[LDA (VWN)] Li12BiSb3 in Pm-3m, No. 221 (remark: doubtful: it includes the strain energy of another functional's geometry): energy of mixing from Li3Sb and Li3Bi in the Fm-3m structure = 1.211 meV/atom
[DFT-HSE06] Li6BiSb in P4/mmm, No. 123 (remark: doubtful: it includes the strain energy of another functional's geometry): energy of mixing from Li3Sb and Li3Bi in the Fm-3m structure = 1.287 meV/atom